First-principles data

ordered AlP0.8As0.2 (space group I-4), -1% equibiaxial strain in (001); HSE06@PBE; calculated minimum direct band gap: 2.552 eV
10H-ZnS (space group P63mc), (10-10) biaxial strain, ε_∥ = +1.6%, ε_⊥ = 0; HSE06@PBE; calculated minimum direct band gap: 3.202 eV [measured: unstrained ZnS (cubic, F-43m): band gap 3.8 eV (single crystal)]
La3AgGeS7 (space group P63); HSE06@PBE; calculated minimum direct band gap: 3.582 eV [measured: band gap 2.5 eV (hexagonal)]
β-MoSi2; DFT-LDA (remark: doubtful: the gap is so narrow that the bands may be crossed or inverted); calculated minimum direct band gap: 0.511 eV
GeSi2O6 (space group C222); HSE; calculated minimum direct band gap: 6.388 eV
PbTiO3 (space group Pm-3m), lattice fixed to that of PbSnO3; GW (G0W0@PBE); calculated minimum direct band gap: 2.844 eV
ordered PbZr0.5Ti0.5O3 (space group P4mm), (110) biaxial strain, ε_∥ = -3.6%, ε_⊥ = 0; GGA-PBE; calculated minimum direct band gap: 2.559 eV
ordered In0.25Ga0.5Al0.25As (space group R3m), -2% strain applied along the [0001] axis; LAK; calculated minimum direct band gap: 0.957 eV